First-principles data

Q: What does r2SCAN-D4//PBE0-D3(BJ) give for the gas-phase reaction [Sr(OH)2]2 → 2 Sr(OH)2 (remark: not checked against measurements)?
A: The ΔH_diss at 298 K is 246.1 kJ/mol.

Q: What does r²SCAN give for the asymmetric 43.2° grain boundary (5 -8 4)/(-10 -2 1) (Σ35) in fcc Ir (remark: not checked against measurements)?
A: The specific grain boundary energy is 2.08 J/m2.

Q: What does transition-state theory on rev-vdW-DF2//r2SCAN+rVV10 give for the reaction O-H* + Zr(NMe2)4 → O-Zr(NMe2)3* + HNMe2 (Zr(NMe2)4 = tetrakis(dimethylamido)zirconium) at a full inhibitor layer of acetic acid (bound by AcOH + OH* → C2H3O2* + H2O; 3.4 per nm²), less one molecule per cell, on amorphous SiO2 surface with an OH density of 4.1 nm⁻² (cell footprint 1.45 nm², gas pressure set to 10 Pa) (remark: not checked against measurements; one patch of a glass that a learned potential made; the slab has a lower form; with estimated vibrations)?
A: The EA (Arrhenius) for volatile product desorption at 250 °C is 0.63 eV and the log10 k_des (k_des in s⁻¹) for the gaseous product at 250 °C is 11.3.

Q: What does DD-PBE0 give for substitutional F at the O site in a-InGaZnO with In:Ga:Zn = 4:2:3 (on the oxygen site formerly bound to gallium at 1.88 Å, zinc at 2.05 and 2.06 Å and indium at 2.41 Å) (remark: a learned potential made the glass; not checked against measurements; one site in one model)?
A: The (+1/-1) charge transition level below the CBM is -0.25 eV.

Q: What does r2SCAN-D4//ωB97X-D3(BJ) give for the gas-phase dissociative ionization e⁻ + WOCl4(NCMe) → WOCl4⁺ + MeCN + 2 e⁻ (NCMe: acetonitrile) (remark: not checked against measurements)?
A: The minimum energy thermochemically required for the reaction at 0 K is 10.89 eV.

Q: What does r2SCAN with HSE06 band edges give for a Si interstitial in polar orthorhombic ZrO2 (remark: a lower state may be missing; the host's gap may be too narrow)?
A: The (+2/0) charge transition level above the VBM is 4.19 eV and the (+2/0) charge transition level below the CBM is 1.31 eV.

Q: What does LC-ωPBE-D3(BJ)/SMD//B3LYP-D4 give for the aqueous cleavage of the Si-Ge bond of Si(GeH3)(OH)2-GeH3 (a cluster model of SiGe) by two HF (3 further explicit waters, etchant at 1 mol/L, its parts already together, associative path) (remark: this method missed its lab check; ωB97M-V's barriers for Ge and SiGe are far above those from measured etch rates)?
A: The activation free energy at 25 °C (largest rise from the reactants or any earlier minimum) is 86.0 kJ/mol and the log10(k_Eyring/s⁻¹) per bond at 25 °C with 1 mol/L pre-associated etchant is -2.3.

Q: What does RPBE give for the Σ65 (11 3 0)[001] symmetric tilt grain boundary in bcc Mo (remark: the same calculation in r2SCAN missed its lab check)?
A: The interfacial energy of the grain boundary is 1.920 J/m2.

Task: estimate the harmonic transition-state theory on optB88-vdW//rev-vdW-DF2 result for the reaction Al(N(CH3)2)2* + TiCpCl3* → Al(N(CH3)2)2Cl* + TiCpCl2* on Al-terminated γ-TiAl(110) (remark: the same calculation in rev-vdW-DF2 missed its lab check on barriers; close to its periodic image, so may depend on the cell's size).
Answer: log10 kb (s⁻¹ per site, unit coverages) at 300 °C 5.3

Task: estimate the harmonic transition-state theory on RPBE//rev-vdW-DF2 result for C2_ads → 2 C_ads on CoAl(110) (Al/Co-term.) (remark: the saddle has no imaginary mode on a rigid slab; the surface itself rearranges).
Answer: log10 kb (s⁻¹ per site, unit coverages) at 300 °C -1.2

Q: What does rev-vdW-DF2 give for adsorbed CHCHCH on Al/Rh-terminated RhAl(110)?
A: The net QTAIM charge on the adsorbate is -1.27 e, the ΔΦ upon adsorption (1 adsorbate per 1.01 nm²) is -0.42 eV and the highest harmonic vibrational frequency of the adsorbate is 3011 cm⁻¹.

Q: What does r²SCAN give for an In atom (bonded to 5 O; 2.90 Å from the defect) at interstitial H (charge +1; as a hydroxyl; nearest metals Zn at 2.5 Å, Ga at 2.5 Å, In at 2.6 Å, In at 2.8 Å and In at 2.9 Å) in amorphous mixed oxide of indium, gallium and zinc in the atomic proportions 3:1:2 (remark: not checked against measurements; a learned potential made the glass; without the cell's charged background, about 0.2 eV higher per unit of positive charge; with the core hole its sign may differ)?
A: The initial-state In 1s core-level binding energy shift relative to the In average in the defect-free film is 0.21 eV and the ΔEB(In 1s, initial state) with respect to the same site in the defect-free cell is 0.26 eV.

Task: estimate the PBEsol result for the band of the bend of NH bonded to C and Hf (mixed with the bend of CH bonded to two C; C-C stretch of CH bonded to two C; the higher in wavenumber of 2 such; one mode per cell) at the reacting site after the step OH* + aniline → NHPh* + H2O on hydroxylated m-HfO2(-111) with 2.3 terminal and 2.3 bridging OH groups per nm² (A_cell = 1.3 nm²) (remark: such values missed their lab check in r2SCAN+rVV10; the product may have lower forms).
Answer: harmonic frequency ω 1170 cm⁻¹

Task: estimate the rev-vdW-DF2//r2SCAN+rVV10 result for the removal of one surface atom as ZnF2(g) on initially bare wurtzite-structure ZnO(10-10) in which each of 1.5 O per nm² has been replaced by 2 F (A = 1.34 nm² per surface cell) (remark: not checked against measurements; an upper bound).
Answer: lowest removal energy found among the sites, with any ligands supplied by the surface 2.99 eV

Task: estimate the transition-state theory on rev-vdW-DF2//r2SCAN+rVV10 result for RuO4 adsorbed on a full inhibitor layer of pyrrole (bound by pyrrole → C4H4N* + ½ H2; 4.0 per nm²) on bare Cu(111) (1.48 nm² cell) (remark: not checked against measurements; with estimated vibrations).
Answer: Arrhenius desorption activation energy of the intact molecule at 250 °C 2.29 eV, lg(k_des/s⁻¹), molecular desorption, T = 150 °C -10.3, lg(k_des/s⁻¹), molecular desorption, T = 250 °C -5.1 and lg(k_des/s⁻¹), molecular desorption, T = 350 °C -1.5

Task: estimate the PBEsol ΔSCF on r2SCAN+rVV10 geometries result for a C atom (in C4H10AlO; bonded to 3 H and C; one of 2 alike) of the adsorbed product of the step O-H* + AlMe2(OiPr) → O-AlMe(OiPr)* + CH4 on hydroxyl-terminated α-Al2O3(0001) at a bridging OH coverage of 15.3 nm⁻² (areal coverage of 0.73 per square nanometer) (remark: not checked against measurements; the product may have lower forms).
Answer: C 1s core-level shift with respect to C bound to 3 H and one C in gas-phase dimethylaluminum isopropoxide (DMAI) -1.32 eV

Task: estimate the r²SCAN result for a Zn atom (with a share of the trapped electrons; neighbours O at 2.02, 2.03 and 2.07 Å; nearest metal Ga at 2.63 Å; 1.59 Å from the defect) at an O vacancy holding one H (charge -1; as H on metal; the missing O was bonded to 1 Ga and 2 Zn; nearest metals Zn at 1.3 Å, Zn at 1.6 Å, Ga at 1.7 Å, In at 3.1 Å and Zn at 3.5 Å) in low-density a-InGaZnO4 (ρ = 5.24 g/cm³) (remark: not checked against measurements; a learned potential made the glass; metals trap two of the electrons, and in HSE06 such forms are almost never as stable as charge +1; without the cell's charged background, about 0.2 eV higher per unit of positive charge; with the core hole its sign may differ).
Answer: initial-state Zn 1s core-level binding energy shift relative to the Zn average in the defect-free film 0.55 eV and ΔEB(Zn 1s, initial state) with respect to the same site in the defect-free cell 0.99 eV

Task: estimate the binary-encounter-Bethe (BEB) theory on Hartree-Fock orbitals with an ωB97M-V threshold result for gaseous GaHMe (name: hydrido(methyl)gallium) (remark: not checked against measurements).
Answer: total electron impact ionisation cross-section at 8 eV 0.101 Å², total electron impact ionisation cross-section at 10 eV 0.456 Å², total electron impact ionisation cross-section at 12 eV 0.893 Å², total electron impact ionisation cross-section at 15 eV 1.62 Å², total electron impact ionisation cross-section at 20 eV 3.26 Å² and total electron impact ionisation cross-section at 30 eV 5.24 Å²

Task: estimate the PBE0-D3(BJ)//ωB97X-D3(BJ) result for dissociative electron capture by gaseous AlCl3(C2H4) to give AlCl2(C2H4)⁻ and atomic chlorine (remark: not checked against measurements).
Answer: minimum energy thermochemically required for the reaction at 0 K 2.26 eV

Task: estimate the r2SCAN on r2SCAN+rVV10 geometries result for one H2 molecule in Al2SiO5 (amorphous) (most stable location in one simulation box, center-to-nearest-atom distance in undisturbed glass: 2.37 Å, shortest contact: H···O 2.27 Å) (remark: not checked against measurements; a learned potential made the glass).
Answer: gas insertion energy E_ins (w.r.t. the free gas, negative for binding) -0.09 eV

Q: What does r²SCAN give for S substituting for P in zinc-blende AlP (charge state +1)?
A: The diagonal element of the isotropic on-site force-constant matrix of S is 8.2 eV/Å².

Task: estimate the harmonic transition-state theory on rev-vdW-DF2 result for cleavage of adsorbed cyclo[CH(SiH)CHCHCHCH] into adsorbed cyclopentadienyl and adsorbed SiH on the Si-terminated CoSi2(111) surface (remark: this method missed its lab check on barriers; the barrier may be too low, as DFT didn't follow the whole path).
Answer: log10 of the rate constant of the forward reaction in s⁻¹ at 200 °C 2.4, log10 of the rate constant of the forward reaction in s⁻¹ at 300 °C 4.0, log10 of the rate constant of the forward reaction in s⁻¹ at 400 °C 5.2 and log10 kb (s⁻¹ per site, unit coverages) at 300 °C 4.6

Task: estimate the r2SCAN + a Boltzmann size-effect model result for hexagonal Nb-Rh compound NbRh3 [P63/mmc, #194] (monocrystalline, zero surface specularity, mean over crystallographic orientations) (remark: not checked against measurements; its bulk resistivity comes from a calculation that missed its lab check).
Answer: resistivity of a 5 nm wide square wire at 295 K 30.3 micro-ohm cm, resistivity of a 10 nm wide square wire at 295 K 20.5 micro-ohm cm, resistivity of a 20 nm wide square wire at 295 K 15.6 micro-ohm cm and resistivity of a 50 nm wide square wire at 295 K 12.6 micro-ohm cm

Task: estimate the PBEsol result for a rutile-based superlattice of TiO2 and SiO2 layered parallel to the (001) plane (alternating 7 and 1 cation planes, relaxed to zero stress, space group C2/m, ideal rutile axes with a ≤ b, single-domain response at constant strain and 0 K) (remark: the same calculation in r2SCAN+rVV10 missed its lab check; undoped rutile TiO2 comes out much too soft).
Answer: k value normal to the layers between fields of ±1 MV/cm 146, field-induced out-of-plane polarization at 1 MV/cm 12.83 μC/cm2 and stored energy density at an out-of-plane field of 1 MV/cm 6.06 J/cm³